[LAK on r2SCAN geometries] amorphous In-Ga-O with In:Ga = 1:1, H atom (of a hydroxyl; nearest O at 1.038 and 1.46 Å; its O has Ga at 1.86 Å (which has 4 O), In at 2.14 Å (5 O)) at interstitial H (charge +1; as a hydroxyl; nearest metals Ga at 2.4 Å, In at 2.7 Å, Ga at 2.8 Å, In at 2.9 Å and In at 3.1 Å) (remark: such values missed their lab check, which had only other elements; a learned potential made the glass; includes a lasting rearrangement of the glass): ²H quadrupole coupling constant C_Q = 0.117 MHz, electric field gradient asymmetry parameter = 0.16
[DFT-r2SCAN] amorphous Ga-Zn oxide (Ga:Zn = 1:2), O atom (bonded to 4 Zn; 2.43 Å from the defect) at interstitial H (charge +1; as a hydroxyl; nearest metals Zn at 2.3 Å, Zn at 2.4 Å, Ga at 2.5 Å, Zn at 2.5 Å and Zn at 2.6 Å) (remark: such values missed their lab check; a learned potential made the glass): NQCC C_Q for ¹⁷O = 2.56 MHz, electric field gradient asymmetry parameter = 0.12
[LAK on r2SCAN geometries] amorphous InGaZnO4 of low density (4.75 g/cm³), O atom (bonded to 2 In and 2 Zn; 3.29 Å from the defect) at interstitial H (charge -1; as a hydroxyl; nearest metals Ga at 2.4 Å, Zn at 2.5 Å, In at 2.5 Å, Zn at 3.0 Å and In at 3.0 Å) (remark: such values missed their lab check; a learned potential made the glass; it may ionize in a larger cell; metals trap two of the electrons, and in HSE06 such forms are almost never as stable as charge +1): NQCC C_Q for ¹⁷O = 2.48 MHz
[PBE0-D3(BJ)//ωB97X-D3(BJ)] gas-phase dissociative ionization e⁻ + Pd(allyl)(OH) → Pd(OH)⁺ + allyl + 2 e⁻ (remark: not checked against measurements): thermodynamic threshold energy at 0 K = 11.52 eV
[binary-encounter-Bethe (BEB) theory on Hartree-Fock orbitals with an ωB97M-V threshold] gaseous Sn(NHMe)(NEtMe), name: (ethylmethylamido)(methylamido)tin (remark: not checked against measurements): total cross section for ionization by electron impact at 8 eV = 0.181 Å², total cross section for ionization by electron impact at 10 eV = 1.31 Å², total cross section for ionization by electron impact at 12 eV = 2.55 Å², total cross section for ionization by electron impact at 15 eV = 4.59 Å², total cross section for ionization by electron impact at 20 eV = 8.93 Å², total cross section for ionization by electron impact at 30 eV = 15.1 Å²
[r2SCAN+rVV10//rev-vdW-DF2] bond scission of adsorbed CCHO that gives CCO* and H* on ruthenium (10-15) (remark: not checked against measurements): reaction energy E_rxn, non-interacting separate adsorbates = 0.08 eV
[DFT-PBEsol] Al3Ti (I4/mmm, No. 139), anti-site disordering, D0₂₂-type, Bragg-Williams order parameter 0.50, ordered: 1, random: 0 (remark: a cell changed shape, which a film might not allow): typical Ti–Ti nearest-neighbor distance = 2.83 Å, typical dNN(Ti→Al) = 2.73 Å, typical Al–Al nearest-neighbor distance = 2.76 Å
[transition-state theory on r2SCAN+rVV10] amorphous HfO2 with 6.7 OH per nm², bis(cyclopentadienyl)dimethylhafnium adsorbed, 1.19 nm² cell, gas at 10 Pa (remark: not checked against measurements; one patch of a glass that a learned potential made): common logarithm of the fraction of sites occupied by the intact molecule at equilibrium at 250 °C, disregarding reactions = -3.0
[DFT-PBEsol] symmetric [1-10] tilt grain boundary on the (112) plane of C11b MoSi2 containing Mn in place of Si, boundary loaded with 1.22 solute atoms per nm² (remark: not checked against measurements): E_seg (best site, relative to the matching site in bulk MoSi2, negative if bound) = -0.86 eV
[ωB97M-V//ωB97X-D3(BJ)] the gas-phase dissociation MoCl4(NH2)⁺ → MoCl3(NH2) + Cl⁺ (remark: not checked against measurements): ΔE of dissociation at 0 K = 6.12 eV
[r2SCAN + T-matrix and Boltzmann transport] 3C-SiC, Ge_C, neutral charge state, defect density 1×10²⁰ cm⁻³ (remark: this method missed its lab check): average inverse relaxation time for phonon-defect scattering at 2 THz (mass term only) = 0.35 ns⁻¹, average inverse relaxation time for phonon-defect scattering at 3 THz (mass term only) = 2.3 ns⁻¹, average inverse relaxation time for phonon-defect scattering at 4 THz (mass term only) = 11 ns⁻¹, average inverse relaxation time for phonon-defect scattering at 6 THz (mass term only) = 190 ns⁻¹, average inverse relaxation time for phonon-defect scattering at 8 THz (mass term only) = 120 ns⁻¹, average inverse relaxation time for phonon-defect scattering at 12 THz (mass term only) = 59 ns⁻¹
[optB88-vdW//rev-vdW-DF2] H-elimination step cyclo[C(CH2CH3)CH2CH2CH2CH]* → cyclo[C(CH2CH3)CH2CH2CHCH]* + H* on a NiAl(110) slab with Al/Ni termination (remark: not checked against measurements): reaction energy E_rxn, non-interacting separate adsorbates = 0.59 eV
[PBEsol ΔSCF on r2SCAN+rVV10 geometries] OH-terminated m-ZrO2(-111) (4.5 bridging OH nm⁻²), Si atom (in C3H9Si; bonded to 3 C, and to O of the surface) of reacted SiMe3Cl (split into C3H9Si (on O) and Cl (on Zr)), surface coverage 0.75 nm⁻² (remark: its lab check passed, but had no case like this; other products may be lower): Si 2p3/2 binding energy (referenced to the vacuum level of the adsorbate-free surface, calibrated to one measured line) = 105.93 eV
[detailed balance with unit sticking on RPBE//rev-vdW-DF2] atomic Cl adsorbed on Rh(211) (remark: the same calculation in rev-vdW-DF2 missed its lab check on binding energies): log10 k_des(200 °C) in s⁻¹ = -21.6, log10 k_des(300 °C) in s⁻¹ = -15.3, log10 k_des(400 °C) in s⁻¹ = -11.0
[DFT-HSE06] zinc-blende GaAs (F-43m), P on Ga's site, charge +1, spin 1/2, about C3v symmetry, nucleus: As with 1 P at 2.42 Å and 3 Ga at 2.50 Å, 3.96 Å from the atom with the most spin (remark: rough, as it's sensitive to the k-mesh; the isotropic part lacks core polarization; in a test radical the isotropic part was over 25% off the all-electron value): principal HFCC A(⁷⁵As), smallest in magnitude = 30.3 MHz, ⁷⁵As hyperfine principal component A2 (ordered by magnitude) = 30.4 MHz, largest-magnitude principal value of the ⁷⁵As hyperfine tensor = 113 MHz
[DD-RSH-CAM] rutile MgF2, P_F (remark: a charge may not be stable; the host's gap may be too wide): E(+2/+1) - E_VBM = 8.28 eV, E_CBM - E(+2/+1) = 5.92 eV, E(+1/0) - E_VBM = 8.49 eV, E_CBM - E(+1/0) = 5.72 eV